| compound | symmetry | theory | result |
|---|---|---|---|
| Cu3AuZn6 | P21/m | DFT-r2SCAN | ωp 7.58 eV; RMS Fermi velocity 10.9 ×10⁵ m/s; interconnect figure of merit ρλ 9.78 ×10⁻¹⁶ Ω m²; ωp,min 6.80 eV; max. plasma freq. 8.39 eV; ρλ product along the best axis 8.12 ×10⁻¹⁶ Ω m² |
| Ba2Sn2As2P | C2/m | r2SCAN+rVV10 | ωp 2.05 eV; RMS Fermi velocity 5.35 ×10⁵ m/s; interconnect figure of merit ρλ 67.2 ×10⁻¹⁶ Ω m²; ωp,min 1.05 eV; max. plasma freq. 2.89 eV; ρλ product along the best axis 34.7 ×10⁻¹⁶ Ω m² |
| Mg4AgZn2 | R-3m | DFT-r2SCAN | ωp 6.94 eV; RMS Fermi velocity 10.7 ×10⁵ m/s; interconnect figure of merit ρλ 11.5 ×10⁻¹⁶ Ω m²; ωp,min 6.49 eV; max. plasma freq. 7.16 eV; ρλ product along the best axis 10.7 ×10⁻¹⁶ Ω m² |
| YbPo | Fm-3m | r2SCAN+rVV10 | ωp 1.01 eV; RMS Fermi velocity 2.32 ×10⁵ m/s; interconnect figure of merit ρλ 152 ×10⁻¹⁶ Ω m² |